{"compound": "Ru3Si", "space_group": "Fm-3m", "system": "on the lattice of Fe3Si", "method": "PET-OMat-S (machine-learned potential)", "lowest optical phonon at the zone centre (negative if imaginary) [cm⁻¹]": 265.5}
{"compound": "dehydroxylated pyrophyllite (Al2Si4O11)", "space_group": "P-1", "system": "-1.5% uniaxial strain along [010]", "method": "rVV10", "remark": "without LO-TO splitting", "highest zone-center phonon [cm⁻¹]": 1084}
{"compound": "IrCu3", "space_group": "Pmmm", "system": "in the unit cell of IrRh3", "method": "hybrid DFT (HSE06)", "computed band gap [eV]": 0.00}
{"compound": "Mg2Hg2SeS3", "space_group": "Pm", "method": "DFT (r2SCAN)", "electron effective mass [electron masses]": 0.18}
{"compound": "Ba2CuO3", "space_group": "Immm", "method": "DFT (r2SCAN)", "volume [Å³ per atom]": 17.0}
{"compound": "TiAg2In", "space_group": "F-43m", "system": "on the lattice of ZrAg2In", "method": "hybrid DFT (HSE06)", "computed band gap [eV]": 0.00}
{"compound": "titanium orthosilicate", "space_group": "I-4", "method": "DD-r2SCANH", "computed smallest direct gap [eV]": 8.712}
{"compound": "MgLaNi2Si2", "space_group": "P-3m1", "method": "DFT (r2SCAN)", "lattice constant a [Å]": 4.094, "lattice constant c [Å]": 7.008, "density [g/cm³]": 5.497, "mean distance to the nearest neighbour [Å]": 2.554}